Calculated properties

Within r2SCAN+rVV10, Sc2MoO6 (space group P42/mnm) is found to have a m*_DOS,e of 5.72 m_e, a density of states effective mass of holes m_dh of 2.13 m_e, a minimum CB to CB+1 separation ΔE_min around the CBM of 0.01 eV, a smallest principal value of the conduction-band effective mass tensor of 1.56 m_e, an effective electron mass m_n* in the direction of largest mass of 4.66 m_e and an energy of the lowest opposite-spin conduction state above the conduction band minimum of 0.00 eV.
Within r2SCAN+rVV10, HgBe₂Se₃ (space group Fdd2) is found to have a m*_DOS,e of 0.23 m_e, a density of states effective mass of holes m_dh of 1.08 m_e, a minimum CB to CB+1 separation ΔE_min around the CBM of 0.40 eV, a smallest principal value of the conduction-band effective mass tensor of 0.17 m_e, an effective electron mass m_n* in the direction of largest mass of 0.30 m_e and an energy of the lowest opposite-spin conduction state above the conduction band minimum of 0.00 eV.